Relaxed structures from a DFT study of N on O's site near the interface of amorphous HfO2 on amorphous InGaZn4O7

They can include metastable forms and reference structures, such as a clean host or a free molecule. Learned potentials proposed many of the starting structures, and made any amorphous part.

A periodic cell (Ga22Hf80In22NO313Zn88, charge +5), relaxed in HSE06:
526
Lattice="11 11 0 -11 11 0 0 0 26.5684" pbc="T T T"
O -6.765 8.63 0.159
O 4.403 8.581 0.18
O -0.025 7.094 0.531
In 2.127 13.636 0.549
O 2.857 17.346 0.499
O 2.986 6.47 0.645
O 0.103 18.223 0.561
O -1.334 9.405 0.784
In 1.49 2.517 0.858
O 6.755 8.954 0.948
Zn 0.204 10.552 0.887
O -1.308 20.496 0.881
O -4.407 8.831 1.034
Zn 0.081 21.841 1.02
Zn -3.722 6.979 1.109
Zn -3.662 18.082 1.139
Zn 2.489 19.235 1.233
O -4.937 5.433 1.314
Zn 2.85 8.335 1.427
Zn -5.715 12.786 1.356
Ga -0.849 15.198 1.422
O 1.044 15.457 1.422
O -4.857 16.516 1.361
O 1.329 4.479 1.455
O -9.266 9.946 1.496
O 1.868 9.942 1.509
In -3.095 10.309 1.471
O -5.97 10.923 1.498
O 5.115 10.931 1.512
Zn 6.119 12.586 1.469
In 8.004 10.413 1.663
N -0.943 12.25 1.721
O -2.138 12.403 1.762
O -0.239 13.29 1.757
Zn 4.33 17.031 1.902
O -0.086 1.604 2.046
Zn 4.421 6.076 2.012
Zn -0.825 7.825 2.178
Zn -5.912 9.038 2.226
Zn -7.836 10.969 2.234
Zn 3.313 11.065 2.18
Zn -0.794 18.951 2.194
O 7.906 12.319 2.447
O -8.272 12.872 2.441
O 2.522 12.867 2.428
O 5.386 14.021 2.456
Zn 5.472 9.15 2.587
O -2.143 4.081 2.67
Zn -4.153 4.252 2.683
O -5.451 14.055 2.692
Zn -4.058 15.349 2.716
O -2.066 15.326 2.68
Ga -1.649 2.347 2.82
O -2.608 7.214 2.776
O -7.101 7.715 2.798
O -2.542 18.295 2.759
O 4.136 7.811 2.944
Zn 1.501 5.198 3.193
Zn 1.534 16.205 3.177
O 0.162 6.556 3.648
O 7.057 9.905 3.582
O -3.462 10.426 3.555
O 3.509 16.312 3.558
O 0.15 17.518 3.629
Zn 1.041 1.855 3.721
O 3.499 5.412 3.657
Zn 1.01 12.909 3.737
In 3.762 14.146 3.736
In -7.221 14.245 3.768
O -0.771 9.173 3.877
O 4.109 10.502 3.94
O -0.723 20.181 3.942
O -6.946 10.457 3.982
In -2.01 5.649 4.107
In -2.02 16.844 4.182
O 1.744 3.539 4.392
Zn -2.798 8.596 4.364
Zn -1.608 10.943 4.42
Zn -5.196 11.212 4.366
Zn 5.866 11.25 4.365
O 1.717 14.596 4.367
O -0.974 1.876 4.543
O -3.979 4.777 4.577
Zn 8.274 8.831 4.622
O -3.908 15.864 4.633
Ga 3.525 17.981 4.611
Ga 3.583 7.061 4.691
O 2.17 19.367 4.668
Ga 0.403 8.022 4.772
Zn 10.243 10.947 4.765
O -0.737 12.632 4.775
Ga 0.402 18.945 4.784
O 2.213 8.451 4.893
O -9.64 11.331 5.101
O 1.699 11.581 5.13
O 4.964 13.026 5.095
O -6.032 13.064 5.063
Ga -8.213 10.018 5.204
Ga 2.854 10.165 5.178
Zn -4.655 14.346 5.51
O -2.824 7.116 5.621
O -5.969 7.414 5.573
Zn 6.346 14.302 5.568
O -2.78 18.242 5.726
O -0.993 4.932 5.819
O 5.01 7.425 5.794
O -0.985 16.011 5.837
Zn 1.018 4.661 5.862
Zn 1.018 15.665 5.885
Zn -4.573 6.111 5.965
Zn -1.425 3.039 6.132
O -2.355 10.267 6.07
O 8.987 10.355 6.126
Zn -1.545 14.176 6.092
Zn -4.516 17.132 6.118
O 2.343 6.043 6.246
O 2.411 17.07 6.176
O 6.205 10.789 6.298
Ga 0.458 12.288 6.253
O -5.057 10.842 6.352
O -0.045 7.845 6.543
O 0.079 18.885 6.586
Ga 1.198 1.377 6.659
Zn -5.671 8.949 6.739
O -3.249 13.383 6.67
Zn 5.551 8.977 6.802
Zn 4.699 12.02 6.764
Zn -6.351 12.302 6.792
O 7.787 13.395 6.762
O 0.488 3.03 6.922
O -7.693 9.506 6.922
O 3.603 10.308 6.905
O 0.403 13.997 6.916
O -5.661 15.516 6.882
O 5.371 15.539 6.904
Ga -3.392 11.486 6.967
Ga 7.801 11.484 6.965
Zn -1.021 9.464 7.215
In -1.62 6.488 7.29
O -8.16 12.134 7.443
In -1.563 17.6 7.367
Zn -0.688 20.553 7.45
Zn 3.702 5.318 7.502
O -0.206 11.226 7.544
Zn 3.692 16.314 7.481
Zn 1.967 18.676 7.544
O 0.042 0.394 7.693
Zn 1.71 7.352 7.663
O -3.4 16.55 7.994
O -3.324 5.437 8.06
O -4.713 8.306 8.332
O 5.123 12.948 8.411
In 6.544 14.63 8.445
O 6.271 8.364 8.482
Ga 2.702 10.3 8.543
Ga -8.354 10.474 8.498
O -5.767 13.046 8.504
In -4.486 14.722 8.471
Zn 0.661 3.922 8.72
O -0.2 5.687 8.693
O -1.738 8.346 8.68
O 1.437 9.016 8.693
Zn 0.64 14.891 8.682
O -0.319 16.576 8.707
O 3.421 6.881 8.792
O -3.3 11.271 8.767
O 7.658 11.262 8.768
O 3.432 17.925 8.815
O -1.623 19.407 8.782
O 1.34 20.173 8.761
O 2.615 4.163 8.931
O 2.082 11.98 8.941
O 2.607 15.204 8.869
Ga 0.234 11.95 9.185
Zn -7.708 13.368 9.232
Zn 3.353 13.466 9.226
Ga 0.227 0.965 9.444
Zn -6.392 8.345 9.469
In -4.244 6.442 9.61
O -6.846 10.243 9.629
Zn 5.74 11.511 9.591
Zn 4.576 8.258 9.725
O 4.153 10.21 9.735
Zn -5.347 11.601 9.686
In -4.217 17.509 9.653
O -0.308 2.647 9.812
In -3.409 9.355 9.788
O -0.266 13.571 9.765
In 7.72 9.369 9.884
O -8.978 11.791 9.854
O 5.326 15.886 10.012
In -0.201 8.9 10.087
O -5.642 15.965 10.058
In -0.07 19.978 10.347
Ga -0.685 5.943 10.444
O -0.637 10.877 10.35
O 10.088 10.933 10.394
Zn -2.818 12.382 10.435
O 7.336 14.114 10.412
O -3.658 14.165 10.409
In 3.279 16.558 10.444
Ga -0.676 16.932 10.448
In 3.302 5.561 10.456
Zn 8.262 12.353 10.481
O -4.928 7.989 10.833
O -2.531 6.124 10.865
O -2.515 17.138 10.872
O 0.498 7.229 11.019
O 6.259 8.044 10.974
O -6.919 13.104 11.043
O 4.031 13.065 11.026
O 0.585 18.135 11.005
O -4.154 11.008 11.081
O 6.88 11.035 11.12
O -2.086 8.931 11.406
Zn -5.442 14.389 11.388
Zn 5.558 14.372 11.389
O -1.987 19.915 11.544
Zn -2.54 4.282 11.626
O 3.752 7.364 11.59
In -7.693 10.984 11.557
Zn -2.533 15.29 11.615
O -0.507 4.601 11.703
In 3.561 11 11.68
Zn -0.206 13.592 11.708
O -0.531 15.542 11.671
Zn -0.219 2.659 11.769
O -9.439 9.816 11.925
O 1.758 10.027 11.922
O 3.722 17.977 11.992
Zn 2.015 8.126 12.072
O 2.357 15.622 12.087
O 2.421 4.705 12.151
Zn -1.449 10.643 12.155
O -1.914 12.591 12.227
Zn 2.054 18.968 12.158
Zn 9.505 10.665 12.307
O 9.108 12.633 12.33
Zn -8.239 13.692 12.417
Zn 2.757 13.691 12.435
Zn -2.646 7.436 12.514
Zn -2.709 18.413 12.533
Ga -5.819 7.962 12.568
Ga 5.191 7.997 12.637
O -6.284 9.747 12.584
O 4.874 9.809 12.755
Zn -4.619 10.785 12.941
O 1.031 1.857 12.967
Zn 6.531 10.83 13.027
O 1.034 12.884 12.971
Zn 0.583 5.504 13.102
Zn 0.579 16.422 13.054
O -5.855 14.996 13.208
O 5.179 15.028 13.191
O 6.549 7.012 13.439
O -4.408 7.056 13.378
O -7.271 11.942 13.45
O 3.781 12.022 13.513
O -2.812 15.088 13.525
O -2.773 4.14 13.554
O 1.474 7.196 13.681
Zn -9.927 10.862 13.725
Zn 1.101 10.912 13.674
Zn 3.493 16.096 13.673
O 1.404 18.097 13.747
Zn 3.486 4.964 13.798
O -0.755 9.99 13.822
O -4.452 12.608 13.781
Ga -2.724 13.261 13.814
Zn -4.46 5.134 13.936
O -1.41 6.699 13.867
O 6.609 12.658 13.862
Ga 8.33 13.32 13.912
O -1.46 17.659 13.864
Zn -4.492 16.081 13.969
O -0.763 20.982 13.956
Zn -0.205 8.157 14.305
O -3.812 9.597 14.277
O 7.26 9.581 14.338
Zn -0.256 19.092 14.331
O 2.985 14.238 14.425
O 2.923 3.139 14.451
O -0.057 4.312 14.644
Zn -6.9 10.248 14.598
O -0.06 15.267 14.613
O 4.525 8.121 14.669
O -6.449 8.172 14.684
Zn 4.125 10.289 14.675
Hf -6.186 13.201 14.692
Hf 4.856 13.289 14.719
O -8.778 9.715 14.87
O 2.232 9.75 14.896
Hf 1.065 2.654 14.993
Hf 1.162 13.72 14.984
O -1.711 12.512 15.145
O -1.603 1.615 15.236
Hf -2.222 10.357 15.334
Hf -1.726 16.238 15.307
Hf -1.705 5.309 15.354
Hf 2.585 7.713 15.395
Hf 2.593 18.707 15.376
O 3.055 5.741 15.491
Hf 6.554 7.838 15.539
Hf -4.462 7.877 15.498
Hf 8.809 10.288 15.48
O 3.108 16.761 15.489
O -3.728 5.933 15.602
O -10.004 11.816 15.609
O 0.988 11.883 15.584
O -3.729 16.882 15.609
O -6.211 11.661 16.023
O 4.797 11.716 16.032
O -5.927 14.755 16.049
O 0.648 7.898 16.122
O -2.516 8.372 16.114
O 5.101 14.803 16.104
O 0.663 18.936 16.127
O -2.831 14.746 16.208
O -2.493 19.333 16.177
O -2.807 3.821 16.251
O -0.704 9.987 16.546
O -3.437 11.437 16.57
O 7.595 11.475 16.595
O 1.773 3.272 16.811
Hf 1.338 10.288 16.833
O 1.825 14.334 16.815
O -0.706 20.975 16.771
Hf -9.646 10.222 16.875
O -5.609 6.552 17.038
O 5.432 6.594 17.025
O -5.101 9.092 17.017
O 5.856 9.126 16.975
Hf 3.359 4.559 17.127
O -8.038 8.735 17.131
O -1.197 16.978 17.076
O -1.191 6.05 17.165
O 2.908 8.756 17.169
Hf -2.279 13.075 17.205
Hf 8.747 13.126 17.23
Hf 3.368 15.657 17.186
Hf -4.425 4.749 17.381
Hf -0.91 8.072 17.434
Hf -4.4 15.731 17.366
Hf -0.816 18.942 17.519
Hf -5.131 11.054 17.673
Hf 5.849 11.074 17.663
O -0.763 3.529 18.08
O -9.103 11.662 18.125
O 1.971 11.694 18.054
O -0.78 14.473 18.075
Hf -6.496 7.935 18.168
Hf 4.477 7.934 18.175
O -0.864 11.991 18.248
O 2.986 6.204 18.274
O 7.224 13.868 18.328
O -0.895 1.053 18.364
O -3.726 13.871 18.355
O 2.966 17.246 18.426
Hf 0.891 2.289 18.517
Hf 0.894 13.267 18.479
O -6.107 15.266 18.492
O 0.334 9.415 18.604
O 4.872 15.29 18.559
O 0.591 20.161 18.622
O -3.302 16.832 18.744
O -3.32 5.867 18.811
O -2.213 8.647 18.974
O -6.292 9.891 18.966
O 4.725 9.886 18.952
O -3.508 11.271 19.048
O -2.144 19.665 18.978
O 7.42 11.27 19.068
O 2.344 3.784 19.168
Hf -1.446 5.109 19.198
O -5.898 12.488 19.219
O 5.067 12.501 19.234
O 2.277 14.783 19.205
Hf -1.445 16.072 19.178
O 0.143 17.618 19.227
O 0.33 6.893 19.393
Hf -1.626 10.623 19.573
Hf 9.258 10.648 19.611
O 5.656 7.425 19.813
O -5.402 7.426 19.864
Hf 1.922 5.708 19.996
Hf -6.799 14.223 20.069
Hf 4.132 14.223 20.114
Hf 1.764 16.638 20.089
Hf -3.348 7.618 20.286
Hf 1.092 8.785 20.313
Hf -3.771 12.972 20.326
Hf 7.142 13.019 20.299
Hf -3.332 18.656 20.258
O -2.381 3.649 20.379
O 0.591 2.047 20.536
O 2.827 7.604 20.51
Hf 4.344 10.96 20.55
O 0.572 12.876 20.452
O -2.364 14.614 20.472
Hf 1.098 19.848 20.452
O 2.381 10.344 20.585
Hf -6.629 10.992 20.564
O -0.014 4.69 20.704
O -8.591 10.325 20.666
O -0.119 15.603 20.794
O 2.619 18.497 20.829
O -1.991 12.129 20.877
O 8.897 12.163 20.905
O -2.015 6.379 21.035
O -2.061 17.365 20.957
O -0.175 21.368 21.038
O 3.587 5.006 21.142
O -0.138 10.296 21.053
O -5.095 14.392 21.107
O 5.845 14.415 21.142
O 3.333 12.65 21.234
O -7.694 12.683 21.178
O -2.696 9.509 21.342
O 8.312 9.517 21.316
O 3.356 15.829 21.307
O -4.838 11.514 21.469
O 6.136 11.527 21.459
Hf -1.033 2.774 21.577
Hf 4.695 7.362 21.633
Hf -0.929 13.755 21.577
Hf -6.328 7.351 21.703
O -6.236 9.429 21.831
Hf -9.471 11.776 21.829
O 4.741 9.418 21.856
Hf 1.577 11.756 21.875
O -0.065 18.919 22.043
O 6.716 7.913 22.149
O 0.046 8.066 22.094
O -4.295 7.902 22.19
O 1.493 6.039 22.252
O 1.258 16.833 22.343
Hf -0.552 5.937 22.354
Hf -0.892 16.911 22.509
O 5.635 5.841 22.686
O -5.363 5.855 22.702
Hf -4.401 9.965 22.674
Hf 6.602 9.993 22.664
O 1.281 13.914 22.659
Hf -1.158 9.838 22.827
O -3.201 13.455 22.777
O 7.764 13.567 22.809
Hf -1.105 20.755 22.856
O -0.205 1.269 22.961
O 1.716 3.35 23.022
O -9.606 9.723 23.012
O -0.245 11.921 23.027
Hf -4.511 15.03 22.959
Hf 3.005 4.736 23.107
O 1.819 9.844 23.08
Hf 6.298 14.983 23.071
Hf 2.515 15.36 23.123
O -0.773 4.08 23.151
O 3.576 7.338 23.35
O -7.383 7.641 23.394
O -0.802 14.904 23.397
O -2.835 16.427 23.419
Hf 1.585 18.64 23.394
Hf 1.587 7.815 23.488
O 4.263 14.399 23.474
O 8.289 10.775 23.641
O -6.429 14.438 23.583
O -2.144 8.115 23.749
O -2.77 10.786 23.679
O -2.085 19.098 23.722
O -8.707 11.983 23.755
O -3.144 5.159 23.917
O 2.435 12.179 23.933
Hf -3.938 7.006 24.133
Hf -3.917 18.059 24.093
O 5.784 11.431 24.188
O -5.324 11.605 24.305
Hf 0.507 2.529 24.5
O 0.048 6.704 24.451
O 6.036 8.823 24.505
Hf 0.235 13.29 24.47
O -0.025 17.669 24.513
O -5.012 8.84 24.551
Hf 7.75 12.47 24.598
O 2.451 16.845 24.604
O -0.157 9.614 24.72
Hf -3.352 12.463 24.651
Hf 4.324 12.749 24.683
Hf -7.055 12.877 24.779
O -0.357 20.717 24.813
Zn -1.798 4.247 24.908
O 2.535 5.686 24.852
Zn -2.121 15.214 24.932
Hf -9.297 10.42 24.974
Hf 1.942 10.475 25.019
O 6.279 13.983 24.989
O -3.97 14.496 24.997
O -1.593 2.302 25.169
O -5.491 6.072 25.324
O 5.614 6.101 25.282
O 2.202 8.456 25.316
O -1.56 13.097 25.317
O 2.011 19.41 25.273
Hf -7.099 7.213 25.387
O 1.47 14.668 25.368
Hf 3.948 7.169 25.451
O 2.325 2.891 25.58
Hf -1.134 8.027 25.592
O 0.011 4.159 25.721
O -7.434 11.015 25.712
O 3.761 11.004 25.739
Hf -1.142 19.076 25.683
O -2.853 18.087 25.921
O 0.729 0.919 26.02
O -2.845 7.048 25.954
Hf -5.567 10.183 26.016
Hf 5.601 10.082 26.112
O 0.95 11.969 26.14
Hf 1.037 16.672 26.136
Zn 5.51 15.324 26.299
Zn -5.184 15.406 26.285
O -0.918 15.758 26.304
Hf 1.154 5.651 26.386
O -3.852 11.367 26.414
O -6.138 13.701 26.354
O 4.056 13.828 26.375
O 7.133 11.55 26.458
